DFT results

Within PBEsol ΔSCF on r2SCAN+rVV10 geometries, a Cl atom (in Cl3Mo; bonded to Mo) of reacted MoCl5 (split into Cl3Mo (on Si) and 2 × Cl (on Si)) on clean Si(100)-p(2×2) surface with asymmetric dimers (coverage 0.85 per nm²) (remark: not checked against measurements; other products may be lower) is found to have a core-level Cl 2p3/2 binding-energy shift (relative to Cl bonded to H in gaseous HCl) of -4.39 eV.

A Cl atom (bonded to Ge of the surface) of reacted SiH3Cl (split into SiH3 (on Ge) and Cl (on Ge)) on clean Ge(100)-p(2×2) surface with asymmetric dimers (coverage 0.78 per nm²) was studied in r2SCAN ΔSCF on r2SCAN+rVV10 geometries (remark: not checked against measurements; other products may be lower), where its core-level Cl 2p3/2 binding-energy shift (relative to Cl bonded to Si in gaseous SiH3Cl) equals -3.17 eV, its initial-state part of the Cl 2p3/2 shift (relative to Cl bonded to Si in gaseous SiH3Cl) equals -0.51 eV and its final-state (screening) part of the Cl 2p3/2 shift (relative to Cl bonded to Si in gaseous SiH3Cl) equals -2.66 eV.

Within HSE06 ΔSCF on r2SCAN+rVV10 geometries, a Cl atom (bonded to Mo; one of 2 alike) of intact adsorbed MoOCl4 on bare (101) surface of anatase TiO2 (coverage 0.86 per nm²) (remark: not checked against measurements; partly dissociated, with a bond stretched by over 18%; at best metastable, as a reacted form is lower; less sure, as electrons probably drifted into a level that the hole pulls down) is found to have a core-level Cl 2p3/2 binding-energy shift (relative to Cl bonded to Mo in gaseous MoOCl4) of -1.73 eV.

Within PBEsol ΔSCF on r2SCAN+rVV10 geometries, a Cl atom (bonded to Ga of the surface; accepting 3 H bonds from O) of reacted HCl (split into Cl (on Ga) and H (on O)) on hydroxylated β-Ga2O3(010), with 5.8 terminal OH and 5.8 bridging OH per nm² (coverage 0.73 per nm²) (remark: not checked against measurements; other products may be lower) is found to have a core-level Cl 2p3/2 binding-energy shift (relative to Cl bonded to H in gaseous HCl) of -4.01 eV.